First-principles data

| Formula | Space group | Theory | Result |
|---|---|---|---|
| Ba$_3$InHf$_2$O$_9$ | P-3m1, No. 164 | r2SCAN | electronic density of states N(E$_F$) with SO coupling 0.52 per eV per atom |
| Ba$_6$Sb$_2$N | Cmce, No. 64 | r2SCAN+rVV10 | N NQCC (absolute value) 0.876 MHz; highest-frequency N NQR line 0.874 MHz |
| Ba$_8$RhPd$_2$Pt | Cmmm, No. 65 | r2SCAN | bandgap calculated with spin–orbit coupling (SOC) 0.00 eV |
| Rb$_2$Ag(BF$_4$)F$_2$ | P1, No. 1 | r2SCAN | average Bader volume of Rb 25.1 Å3; average Bader volume of Ag 24.3 Å3; average Bader volume of B 1.0 Å3; average Bader volume of F 15.6 Å3 |
| YCoRu$_2$C | P4/mmm, No. 123 | r2SCAN | CIELAB lightness 76; CIELAB a* 0.00; CIELAB b* (+ yellow, − blue) 1; chroma in the CIE L*a*b* colour space 1 |
| ScCrO$_4$ | C222$_1$, No. 20 | r2SCAN+U | 3d orbital population per Sc atom (occupied states) 1.1; VBM-referenced center of mass of the occupied Sc 3d partial DOS -4.70 eV; 3d orbital population per Cr atom (occupied states) 3.9; VBM-referenced center of mass of the occupied Cr 3d partial DOS -5.03 eV; 2p orbital population per O atom (occupied states) 4.8; VBM-referenced center of mass of the occupied O 2p partial DOS -4.18 eV |
| GdFe$_2$B$_2$ | I4/mmm, No. 139 | r2SCAN | modulus of rigidity 77.0 GPa; E 195 GPa; Poisson's ratio σ 0.27; density 7.85 g cm⁻³; hydrostatic bulk modulus 134 GPa; universal anisotropic index 2.5 |
| BaZrWO$_6$ | P-31c, No. 163 | r2SCAN shifted to the HSE06 gap | refractive index in the long-wavelength limit 1.97; electronic part of the relative permittivity (ε$_{el}$) 3.89; n at 589 nm 2.02; birefringence in the long-wavelength limit 0.071; birefringence (λ = 589 nm) 0.078; Abbe number V$_d$ 30 |